First-principles data

RPBE//rev-vdW-DF2 run on an adlayer of RhCp on Rh(111), 1.57 nm² cell (remark: not checked against measurements) finished: ΔEf per adsorbate at 0.6 nm^-2 vs. Rh(s), CH₄(g), H₂(g), mean = 6.17 eV, ΔEf per adsorbate at 1.9 nm^-2 vs. Rh(s), CH₄(g), H₂(g), mean = 6.47 eV, ΔEf per adsorbate at 2.5 nm^-2 vs. Rh(s), CH₄(g), H₂(g), mean = 6.47 eV, ΔEf per adsorbate at 3.2 nm^-2 vs. Rh(s), CH₄(g), H₂(g), mean = 6.62 eV, ΔEf per adsorbate at 3.8 nm^-2 vs. Rh(s), CH₄(g), H₂(g), mean = 6.87 eV, ΔEf per adsorbate at 4.5 nm^-2 vs. Rh(s), CH₄(g), H₂(g), mean = 7.01 eV
r2SCAN+rVV10//rev-vdW-DF2 run on an adlayer of Me-amd on Si-terminated CoSi2(111), 1.49 nm² cell, Me-amd: N,N'-dimethylacetamidinate (remark: not checked against measurements; at best metastable in rev-vdW-DF2; a forced packing, past saturation) finished: mean energy of formation per adspecies at a surface density of 4.7 nm⁻², relative to CH₄(g), NH₃(g) and H₂(g) = 4.90 eV
optB88-vdW//rev-vdW-DF2 run on an adlayer of atomic C on Mo/Si-terminated tetragonal MoSi2(110), 1.25 nm² cell (remark: not checked against measurements; the surface itself rearranges; at best metastable in rev-vdW-DF2; may be far too high, as forms that rebuild the surface were set aside) finished: E_f per adsorbate at 9.6 nm⁻² (average, referenced to CH₄(g) and H₂(g)) = 2.39 eV
RPBE//rev-vdW-DF2 run on an adlayer of CH2CHCH2 on Mo(110), 1.12 nm² cell (remark: a forced packing, past saturation) finished: E_f per adsorbate at 6.2 nm⁻² (average, referenced to CH₄(g) and H₂(g)) = 3.85 eV, E_f per adsorbate at 7.1 nm⁻² (average, referenced to CH₄(g) and H₂(g)) = 4.26 eV
rev-vdW-DF2 run on SiF adlayer on the Si-terminated C49-TiSi₂(021) surface (a < c < b), slab cell with a surface area of 1.36 nm² (remark: not checked against measurements; the surface itself rearranges) finished: mean energy of formation per adspecies at a surface density of 5.9 nm⁻², relative to HF(g), SiH₄(g) and H₂(g) = -1.48 eV, mean energy of formation per adspecies at a surface density of 7.4 nm⁻², relative to HF(g), SiH₄(g) and H₂(g) = -1.44 eV, mean energy of formation per adspecies at a surface density of 9.6 nm⁻², relative to HF(g), SiH₄(g) and H₂(g) = -1.38 eV
RPBE//rev-vdW-DF2 run on Ru(10-11) slab with a CN adsorbate layer, slab cell with a surface area of 0.93 nm² finished: mean energy of formation per adspecies at a surface density of 1.1 nm⁻², relative to CH₄(g), NH₃(g) and H₂(g) = 1.79 eV, mean energy of formation per adspecies at a surface density of 2.2 nm⁻², relative to CH₄(g), NH₃(g) and H₂(g) = 1.80 eV, mean energy of formation per adspecies at a surface density of 3.2 nm⁻², relative to CH₄(g), NH₃(g) and H₂(g) = 1.85 eV, mean energy of formation per adspecies at a surface density of 4.3 nm⁻², relative to CH₄(g), NH₃(g) and H₂(g) = 1.97 eV, mean energy of formation per adspecies at a surface density of 5.4 nm⁻², relative to CH₄(g), NH₃(g) and H₂(g) = 2.16 eV, mean energy of formation per adspecies at a surface density of 7.6 nm⁻², relative to CH₄(g), NH₃(g) and H₂(g) = 2.44 eV
RPBE//rev-vdW-DF2 run on atomic Br adlayer on W(110), slab cell with a surface area of 1.14 nm² finished: average formation energy per adsorbate with respect to Br₂ gas, 8.8 adsorbates/nm² = -1.66 eV, average formation energy per adsorbate with respect to Br₂ gas, 10.5 adsorbates/nm² = -1.36 eV
RPBE//rev-vdW-DF2 run on nitrogen adatom layer on the NiAl(110) surface exposing both aluminum and nickel, slab cell with a surface area of 0.94 nm² (remark: not checked against measurements; lies above a mixture of thinner and denser layers in rev-vdW-DF2) finished: average formation energy per adsorbate with respect to N₂ gas, 4.3 adsorbates/nm² = 0.42 eV
rev-vdW-DF2 run on an adlayer of atomic Al on Al-terminated γ-TiAl(110), 1.37 nm² cell (remark: not checked against measurements; lies above a mixture of thinner and denser layers in rev-vdW-DF2) finished: mean energy of formation per adsorbate from Al(s) at 2.2 per nm² = -0.06 eV, mean energy of formation per adsorbate from Al(s) at 4.4 per nm² = -0.08 eV, mean energy of formation per adsorbate from Al(s) at 6.6 per nm² = -0.10 eV, mean energy of formation per adsorbate from Al(s) at 13.1 per nm² = -0.11 eV, mean energy of formation per adsorbate from Al(s) at 15.3 per nm² = -0.11 eV
r2SCAN+rVV10//rev-vdW-DF2 run on an adlayer of Cp on Ni/Si-terminated NiSi(111), 1.54 nm² cell (remark: not checked against measurements; a forced packing, past saturation) finished: E_f per adsorbate at 4.5 nm⁻² (average, referenced to CH₄(g) and H₂(g)) = 6.01 eV, E_f per adsorbate at 5.2 nm⁻² (average, referenced to CH₄(g) and H₂(g)) = 6.40 eV